When a Zn atom (bonded to 4 O; 3.71 Å from the defect) at an O vacancy holding one H (charge +1; as H on metal; the missing O was bonded to 2 In and 2 Zn; nearest metals In at 2.0 Å, Zn at 2.2 Å, Zn at 2.2 Å, In at 2.6 Å and Zn at 3.2 Å) in InGaZnO4 in the amorphous state is calculated with r2SCAN (remark: such values missed their lab check; a learned potential made the glass), the ⁶⁷Zn quadrupolar coupling constant C_Q is 35.2 MHz and the electric field gradient asymmetry parameter is 0.54.

When a Zn atom (bonded to 4 O at 1.91 to 2.02 Å) in amorphous In-Ga-Zn oxide (In:Ga:Zn = 4:2:3) (defect-free, quenched sample 1) is calculated with r²SCAN with semicore states (remark: such values missed their lab check; a learned potential made the glass), the ⁶⁷Zn quadrupolar coupling constant C_Q is -22.9 MHz.